DFT results

[r2SCAN meta-GGA] interstitial C at a Σ17 61.9° (1 -5 5)/(-7 -1 1) asymmetric GB in bcc Mo, position 7 in the MLIP stability order of 64 sites (most stable = 1), coverage of 0.71 solute atoms per nm²: minimum C-Mo internuclear distance = 2.16 Å, q_Bader(C solute) = -1.45 e, Voronoi volume of the C solute = 10.6 Å3
[r2SCAN meta-GGA] amorphous Ga2O3, O atom (bonded to 3 Ga; 3.12 Å from the defect) at an O vacancy holding one H (charge -1; as H on metal; the missing O was bonded to 4 Ga; nearest metals Ga at 1.9 Å, Ga at 2.1 Å, Ga at 2.2 Å, Ga at 2.3 Å and Ga at 3.2 Å) (remark: such values missed their lab check; a learned potential made the glass; metals trap two of the electrons, and in HSE06 such forms are almost never as stable as charge +1): ¹⁷O QCC (C_Q) = 5.43 MHz, EFG asymmetry parameter η = 0.52
[scalar-relativistic r2SCAN] an isolated pair of neutral Ar and Pb atoms, lowest electronic state found, the interaction energy over the bare nuclei's repulsion (remark: not checked against measurements): screening function at an interatomic distance of 0.7 Å = 0.0235, screening function at an interatomic distance of 0.8 Å = 0.0164, screening function at an interatomic distance of 0.9 Å = 0.0117
[PBE0-D3(BJ)//ωB97X-D3(BJ)] gaseous MoCp2(OH)2, name: bis(cyclopentadienyl)dihydroxomolybdenum (remark: not checked against measurements; a ground state's spin is unsure): adiabatic electron affinity (AEA) for forming the rearranged anion = 0.71 eV, anion VDE (rearranged anion structure) = 2.04 eV
[HSE06 hybrid DFT] GaN (gallium nitride), Ga-site Pt, Δμi = 0 for all elements, relative to the elemental phases (remark: a hybrid suits this metal reservoir poorly; not checked against measurements): formation energy ΔEf with the Fermi level at the center of the bandgap = 5.64 eV, preferred defect charge q with the electron chemical potential at mid-gap = 0.00 e, formation energy E_f of the defect with charge +2 for a Fermi level at the top of the valence band = 4.20 eV, formation energy E_f of the defect with charge +1 for a Fermi level at the top of the valence band = 4.67 eV, formation energy E_f of the defect with charge 0 for a Fermi level at the top of the valence band = 5.64 eV, formation energy E_f of the defect with charge -1 for a Fermi level at the top of the valence band = 8.02 eV
[optB88-vdW//rev-vdW-DF2] CH3CH2OH(ads) → CH2CH2OH(ads) + H(ads) on Ru(0001) at a PhEt precoverage of 1.3 nm⁻², 1.59 nm² cell, PhEt: ethylbenzene (remark: the same calculation in rev-vdW-DF2 missed its lab check on clean surfaces' barriers): ETS − EIS, with the adsorbed reactant as initial state = 0.95 eV, transition-state energy relative to the separately adsorbed products = 0.95 eV
[r2SCAN meta-GGA] Ti at the fcc Cu Σ9 (221)[1-10] symmetric tilt GB, segregation site: most open Cu, boundary area per solute atom = 0.77 nm² (remark: this method missed its lab check): E_seg vs. substitutional solute in bulk Cu (E_seg < 0: segregation favored) = -0.23 eV
[B2GP-PLYP-D3(BJ)//ωB97X-D3(BJ)] gaseous RuF, name: ruthenium monofluoride (remark: not checked against measurements; includes a large, rough spin-orbit shift; not a one-electron transition, so may not be a spectrum's first strong band): vertical electron affinity EA_v = 1.27 eV, vertical detachment energy of the anion = 1.38 eV
[PBEsol on HSE06 geometries] 4H-silicon carbide, H-Cl pair (H_i–Cl_C), 4H polytype, charge -1, spin 1/2, on the hexagonal site of C, about C1 symmetry, nucleus: Cl with 3 Si at 2.15 to 2.47 Å, part of the defect, 2.47 Å from the atom with the most spin (remark: the isotropic part lacks core polarization; in a test radical the isotropic part was over 25% off the all-electron value): a_iso(³⁵Cl) = 12.2 MHz, b(³⁵Cl) (with A∥ = a + 2b) = 2.48 MHz
[HSE06 on r2SCAN geometries] amorphous In-Ga oxide (In:Ga = 1:5), Ga atom (neighbours O at 1.84, 1.85, 1.86 and 1.89 Å; nearest metal Ga at 3.28 Å; 3.02 Å from the defect) at interstitial H (charge 0; as unbonded H; nearest metals Ga at 2.2 Å, Ga at 2.9 Å, Ga at 3.0 Å, Ga at 3.1 Å and Ga at 3.1 Å) (remark: a learned potential made the glass; this method's Ga and In couplings were 30 to 70% too small in two measured radicals; the isotropic part lacks core polarization; this form is never the stable one in HSE06): isotropic hyperfine coupling a_iso of gallium-69 = -12.0 MHz, ⁶⁹Ga principal hyperfine coupling (smallest in magnitude) = -11.3 MHz, intermediate-magnitude principal value of the ⁶⁹Ga hyperfine tensor = -12.3 MHz, largest-magnitude ⁶⁹Ga A-tensor principal component = -12.4 MHz
[RPBE] Si substituting for Al at the metastable form of the coincidence interface of RuAl(110) with O-terminated α-quartz SiO2(0001), interfacial solute density of one atom per 1.26 nm², 10:6 surface cells in coincidence at 0°, SiO2 side strained by 1.1% and -1% (remark: not checked against measurements; an idealized interface, with no sites tried inside the SiO2; the partner has distorted; the clean interface may be only metastable; the host has moments that may be an artifact; the interface was relaxed in a higher electronic state): ΔE_seg for the lowest-energy segregation site, bulk RuAl substitutional reference (negative = attractive) = -0.28 eV
[ωB97M-V/C-PCM//B3LYP-D4] acid hydrolysis of the B-O bond in B(OH)F-OSi(OH)3 (a borosilicate glass cluster model) with H3O⁺ in aqueous solution, 1 M etchant, 3 more waters treated explicitly, associative channel (remark: this method missed its lab check; probably too high, as the hydronium must stay beside the bond): Gibbs free energy barrier at 25 °C (largest rise from the reactants or any preceding minimum) = 65.3 kJ/mol, lg(k/s⁻¹) per bond from Eyring theory at 25 °C and c(etchant) = 1 mol/L = 1.3
[rev-vdW-DF2] Nb3Cl7 [Cmce, No. 64]: nearest-neighbor Cl-Cl distance = 3.300 Å, shortest chlorine-niobium distance = 2.436 Å, nearest-neighbor Nb-Nb distance = 2.895 Å
[r2SCAN+rVV10] freestanding (11-20)-oriented film of wurtzite ZnO (P63mc, 14 cation layers thick), bare surfaces (remark: not checked against measurements): surface stress component parallel to the 5.20 Å lattice vector (positive = tensile) = -1.01 N/m, τ⊥ (surface stress normal to the 5.20 Å cell edge, tension positive) = -0.49 N/m, shear surface stress along the 5.20 Å cell edge (absolute value) = 0.00 N/m
[r2SCAN meta-GGA] clean, flat fcc Ir(331) surface, primitive in-plane cell: top interlayer relaxation Δd12 (negative = contraction) = -9.8 %
[LAK on r2SCAN geometries] a-InGaZnO (In:Ga:Zn = 2:1:3), O atom (neighbours Zn at 1.91 Å (which has 5 O), Zn at 2.01 Å (4 O), Zn at 2.04 Å (5 O), Zn at 2.09 Å (4 O); 2.38 Å from the defect) at interstitial H (charge 0; as H on metal; nearest metals Zn at 1.8 Å, Zn at 1.9 Å, Zn at 2.6 Å, Ga at 2.6 Å and Zn at 3.0 Å) (remark: a learned potential made the glass; the structure isn't a minimum in HSE06; this form is never the stable one in HSE06): l = 0 component of the spin population in the atom's PAW augmentation sphere = 0.007 electrons, on-site p spin magnetisation within the PAW radius = 0.097 electrons
[CCSD(T)//PBE0-D3(BJ)] gas-phase reaction Al(N(CH3)2)F2 → AlHF2 + CH3NCH2 (remark: the same calculation in ωB97M-V missed its lab check on main-group barriers; the saddle lies below the separated products): activation enthalpy at 298 K (one step) = 166.6 kJ/mol
[ωB97M-V/SMD//B3LYP-D4] aqueous cleavage of the B-O bond of B(OH)2-OSi(OH)3 (a cluster model of borosilicate glass) by HF with HCl, with 3 extra water molecules treated explicitly, 1 mol L⁻¹ preassembled etchant, via an associative pathway (remark: this method missed its lab check; in ωB97M-V/SMD it lies below a neighboring minimum, so is no barrier from that side): relative Gibbs energy of TS2 (hydrogen transfer, 25 °C, separated reactants as zero) = 19.7 kJ/mol
[a collision-limit estimate on ωB97M-V//PBE0-D3(BJ)] gas-phase reaction NiMe2(tmeda) → NiMe(tmeda) + Me, tmeda: tetramethylethylenediamine (remark: not checked against measurements; unsure, as CCSD(T) disagrees): log10 of an upper bound on the high-pressure rate constant in s⁻¹ at 200 °C = -1.2, log10 of an upper bound on the high-pressure rate constant in s⁻¹ at 300 °C = 2.5, log10 of an upper bound on the high-pressure rate constant in s⁻¹ at 400 °C = 5.0
[r2SCAN+rVV10] Hf0.5Zr0.5O2:Lu (Pca2₁, 12.5% cation-site substitution, 3.12% of O sites vacant for charge balance), mechanically free, single Hf14Zr14Lu4O62 SQS, monodomain, long axis as 1, polarization as 3, sign of P taken from the fluorite reference (remark: not checked against measurements; functionals disagree widely): piezoelectric charge coefficient (d33) = -1.1 pm/V, effective piezoelectric coefficient d33,f of a clamped film along c = -1.53 pm/V
[ωB97M-V//r2SCAN+rVV10] amorphous Al2O3 with 7.2×10¹⁴ OH/cm², Mo(CO)6 adsorbed on a full inhibitor layer of 1,2,4-triazole (bound by triazole + OH* → C2H2N3* + H2O; 2.7 per nm²), less one molecule per cell,, 1.11 nm² supercell (remark: not checked against measurements; one patch of a glass that a learned potential made; the slab has a lower form): molecular ΔE_ads (negative for binding) = -0.68 eV
[r2SCAN meta-GGA] melt-quenched amorphous InGaZnO4 (quench rate 3 K/ps), In atom (bonded to 5 O; 3.54 Å from the defect) at interstitial H (charge +1; as a hydroxyl; nearest metals Ga at 2.3 Å, Zn at 2.4 Å, Zn at 2.5 Å, Ga at 2.6 Å and Zn at 3.2 Å) (remark: not checked against measurements; a learned potential made the glass; without the cell's charged background, about 0.2 eV higher per unit of positive charge; with the core hole its sign may differ): In 1s BE shift (initial state only) vs. mean In BE of the defect-free film = 0.48 eV, initial-state In 1s core-level binding energy shift relative to the same atom in the defect-free structure = -0.02 eV
[detailed balance with unit sticking on rev-vdW-DF2] CH2CO adsorbed on Si-terminated MnP-type RhSi(011) (axes b < a < c) (remark: this method missed its lab check on binding energies): log10(k_des/s⁻¹) at 200 °C = 1.0, log10(k_des/s⁻¹) at 300 °C = 4.0, log10(k_des/s⁻¹) at 400 °C = 6.1
[RPBE on rescaled r2SCAN geometries] MoP (molybdenum phosphide) [P-6m2, No. 187], freestanding 1.11 nm thick membrane with (0001) surface orientation, made, 7 atomic planes thick, phosphorus outermost on each side: electronic density of states at the Fermi energy, N(EF) = 0.364 states/(eV atom)